IrSi [Pnma], migration of the bromine interstitial, equilibrium site Br in place of an ejected Si, saddle of highest energy on the (001) in-plane path, Br with 3 nearest Ir and 3 nearest Si, host Si moved off lattice sites
functional: DFT (r2SCAN)
shortest Br-Ir distance: 2.29 Å
shortest Br-Si distance: 2.54 Å
distance of Br from the nearest ideal Ir site (an occupied one): 1.68 Å
distance of Br from the nearest vacated Si site: 1.9 Å
length of Br's hop: 1.70 Å